First-principles data

Calculations on a neutral Cu interstitial in BaAg₂IrF₈ (P2/m, monoclinic) (36-atom cell) with DFT (r2SCAN) (remark: doubtful: the average over energy may be far from the value at the Fermi level itself, and can even change the other way) yield a density of states within about 0.4 eV of the Fermi level of 0.304 states/eV per atom. Calculations on the (100) surface of Ba2PbF6 (Immm) (8.6 Å film) with HISS yield an electron affinity of 0.57 eV. Calculations on a Cr-on-Co substitution in double perovskite Sr₂CoTeO₆ (1 in 4) with DFT (PBEsol) yield a calculated gap between filled and empty levels of 0.000 eV. Calculations on Al substituting for In (site 6 of 6) in In6GaAs7 (Cm) (1 in 18) with DFT (r2SCAN) yield a substitution energy of -0.46 eV. With DFT (PBEsol), we obtain for a (100) slab of In₃Al₂P₃As₂ (Imm2, orthorhombic) (4.1 Å film) an ionization energy of 5.24 eV. Calculations on a Bi-on-Si substitution (6-fold site) in Yb₃Cu₄Si₄ (C2/m, monoclinic) (1 in 12) with DFT (PBEsol) (remark: doubtful: two programs disagree under PBEsol) yield a substitution energy of 0.58 eV. With DFT (PBEsol), we obtain for a Si-on-Ga substitution (site 1 of 5) in SrZn₃Ga₉ (C2/m, monoclinic) (11.1% Si) a density of states within about 0.4 eV of the Fermi level of 0.349 states/eV per atom. Calculations on V₄InC₂As (P6̄m2, hexagonal) with PET-OMat-S (machine-learned potential) yield an elastic constant C44 of 123.5 GPa, a Poisson's ratio (Hill average) of 0.229, a longitudinal speed of sound in a polycrystal of 6.669 km/s, a transverse speed of sound in a polycrystal of 3.954 km/s and an elastic Debye temperature of 558.1 K.